We ran DFT-r2SCAN on monoclinic Rb2KFeO3 [C2/m] and found that its largest local spin magnetic moment μ_spin is 3.890 Bohr magnetons.

We ran LAK on monoclinic Hf2VNiSi4 [Pm] and found that its average DOS within approximately ±0.2 eV of the Fermi level is 0.512 states/eV per atom.

When trigonal TiNbW2Co8 [P3m1] is calculated with rSCAN, the calculated band gap E_g is 0.00 eV.

When rhombohedral TaReS2Se2 [R3m] is calculated with PBE+D3(BJ), the cell parameter a is 3.325 Å, the c-axis lattice parameter is 35.23 Å, the density is 8.705 g/cc and the average nearest-neighbor distance is 2.468 Å.

We ran DFT-PBE on Ta3W2C5 [I4/mmm] (+0.8% biaxial strain in the (001) plane) and found that its strain perpendicular to the (001) plane is -0.313 %.

We ran DFT-PBEsol on orthorhombic tetraindium triselenide [Pnnm] and found that its distance from Se to its farthest first-shell neighbor is 3.116 Å.

When tetragonal TiWAl6 [P4/mmm] is calculated with DFT-PBEsol, the average DOS within approximately ±0.2 eV of the Fermi level is 0.350 states/eV per atom.

When HfWO4 [P4/mmm] (+2% biaxial strain in the (110) plane) is calculated with DFT-PBEsol, the cell parameter a is 3.546 Å, the c-axis lattice parameter is 4.954 Å, the density is 11.37 g/cc, the average nearest-neighbor distance is 2.145 Å, the shortest W–neighbor distance in the first coordination shell is 2.136 Å and the distance from W to its farthest first-shell neighbor is 2.136 Å.

We ran DFT-PBEsol on orthorhombic TiWAl2 [Pmmm] and found that its cell parameter a is 2.721 Å, its unit cell dimension b is 4.108 Å, its c-axis lattice parameter is 5.470 Å, its density is 7.758 g/cc and its average nearest-neighbor distance is 2.700 Å.

We ran DFT-PBEsol on rock-salt hafnium monocarbide [Fm-3m] and found that its mean atomic volume is 12.3 A^3/atom.

We ran PBE+U on Cd4CoO5 [C2/m] and found that its formation energy is -1.31 eV/atom.

When Mo2WO9 [P-3m1] (at 2.5 GPa) is calculated with DFT-PBEsol, the mean atomic volume is 13.5 A^3/atom.

When rhombohedral Ge3Bi2Te6 [R3m] ((0001) biaxial strain, ε_∥ = +1%, ε_⊥ = 0) is calculated with DFT (LDA), the average DOS within approximately ±0.4 eV of the Fermi level is 0.242 states/eV per atom, the strain energy E_s is 1.814 meV atom⁻¹ and the average in-plane stress (tensile positive) is 1.015 GPa.

When orthorhombic TiMo [Cmmm] (applied [100]–[010] shear of +1.2%) is calculated with AM05, the calculated band gap E_g is 0.00 eV.

When InGaAlP3 [C2221] is calculated with MACE-MPA-0+D3(BJ) (machine-learned potential), the mean atomic volume is 22.1 A^3/atom.

We ran DFT-PBEsol on monoclinic BaNi2GeAs [C2/m] (+2% [010] uniaxial strain, lateral dimensions fixed) and found that its average DOS within approximately ±0.2 eV of the Fermi level is 0.644 states/eV per atom, its strain energy E_s is 3.262 meV atom⁻¹ and its uniaxial stress σ (positive in tension) is 2.757 GPa.